First-principles data

gaseous B(vinyl)Cl2⁺, doublet, cation of: dichloro(vinyl)borane
functional: ωB97X-D3(BJ)
zero-point vibrational energy: 1.285 eV
harmonic frequency of the softest vibrational mode: 89 cm-1
highest harmonic frequency: 3234 cm-1

gaseous HfCp(NMe2)3, name: (cyclopentadienyl)tris(dimethylamido)hafnium
functional: ωB97X-D3(BJ)
zero-point vibrational energy: 9.005 eV

gaseous PtMe⁺, singlet, cation of: methylplatinum
functional: ωB97X-D3(BJ)
remark: lacks the spin-orbit correction
zero-point vibrational energy: 0.940 eV
harmonic frequency of the softest vibrational mode: 527 cm-1
highest harmonic frequency: 3158 cm-1

gaseous Sb(NMe2)2⁻, singlet, anion of: bis(dimethylamido)antimony
functional: ωB97X-D3(BJ)
zero-point vibrational energy: 4.404 eV

gaseous Zr(OiPr)2⁺, doublet, cation of: diisopropoxozirconium
functional: ωB97X-D3(BJ)
zero-point vibrational energy: 5.385 eV

gaseous ReO2(NH2)⁻, doublet, anion of: amidodioxorhenium
functional: ωB97X-D3(BJ)
zero-point vibrational energy: 0.811 eV
harmonic frequency of the softest vibrational mode: 114 cm-1
highest harmonic frequency: 3664 cm-1

gaseous GeCl3(NHMe)⁺, doublet, cation of: trichloro(methylamino)germane
functional: ωB97X-D3(BJ)
zero-point vibrational energy: 1.563 eV

gaseous WCp(NO), name: (cyclopentadienyl)(nitrosyl)tungsten
functional: ωB97X-D3(BJ)
remark: a ground state's spin is unsure
zero-point vibrational energy: 2.509 eV

gaseous Si(SiMe3)Cl2, name: dichloro(trimethylsilyl)silicon
functional: ωB97X-D3(BJ)
zero-point vibrational energy: 3.157 eV

gaseous InF(OH)2, name: fluorodihydroxoindium
functional: ωB97X-D3(BJ)
zero-point vibrational energy: 0.767 eV
harmonic frequency of the softest vibrational mode: 116 cm-1
highest harmonic frequency: 3883 cm-1

gaseous CuMe, name: methylcopper
functional: ωB97X-D3(BJ)
zero-point vibrational energy: 0.948 eV
harmonic frequency of the softest vibrational mode: 544 cm-1
highest harmonic frequency: 3147 cm-1

gaseous PtO3⁻, doublet, anion of: platinum trioxide
functional: ωB97X-D3(BJ)
zero-point vibrational energy: 0.191 eV

gaseous Ir(NH2), name: amidoiridium
functional: ωB97X-D3(BJ)
zero-point vibrational energy: 0.653 eV

gaseous Ta(NtBu)⁻, triplet, anion of: (tert-butylimido)tantalum
functional: ωB97X-D3(BJ)
zero-point vibrational energy: 3.416 eV

gaseous NiCl2(OH2)⁻, doublet, in loosely held pieces, anion of: aquadichloronickel
functional: ωB97X-D3(BJ)
zero-point vibrational energy: 0.708 eV
harmonic frequency of the softest vibrational mode: 8 cm-1
highest harmonic frequency: 3830 cm-1

gaseous TaMe, name: methyltantalum
functional: ωB97X-D3(BJ)
zero-point vibrational energy: 0.897 eV
harmonic frequency of the softest vibrational mode: 387 cm-1
highest harmonic frequency: 3084 cm-1

gaseous InH2(SMe)⁺, doublet, cation of: dihydrido(methanethiolato)indium
functional: ωB97X-D3(BJ)
zero-point vibrational energy: 1.380 eV
harmonic frequency of the softest vibrational mode: 58 cm-1
highest harmonic frequency: 3192 cm-1

gaseous GeF3Cl⁻, doublet, anion of: chlorotrifluorogermane
functional: ωB97X-D3(BJ)
zero-point vibrational energy: 0.187 eV
harmonic frequency of the softest vibrational mode: 102 cm-1
highest harmonic frequency: 641 cm-1

gaseous OsBr3, name: osmium tribromide
functional: ωB97X-D3(BJ)
zero-point vibrational energy: 0.064 eV

gaseous GaH(OMe)2, name: hydridodimethoxogallium
functional: ωB97X-D3(BJ)
zero-point vibrational energy: 2.478 eV

gaseous Y(SiH3)Cl2⁻, doublet, anion of: dichloro(silyl)yttrium
functional: ωB97X-D3(BJ)
zero-point vibrational energy: 0.674 eV
harmonic frequency of the softest vibrational mode: 56 cm-1
highest harmonic frequency: 2103 cm-1

gaseous CH3F⁺, doublet, cation of: fluoromethane
functional: ωB97X-D3(BJ)
zero-point vibrational energy: 0.909 eV
harmonic frequency of the softest vibrational mode: 803 cm-1
highest harmonic frequency: 3210 cm-1

gaseous [LiBr]2, name: lithium bromide dimer
functional: ωB97X-D3(BJ)
zero-point vibrational energy: 0.127 eV

gaseous TiEt, name: ethyltitanium
functional: ωB97X-D3(BJ)
zero-point vibrational energy: 1.704 eV
harmonic frequency of the softest vibrational mode: 120 cm-1
highest harmonic frequency: 3092 cm-1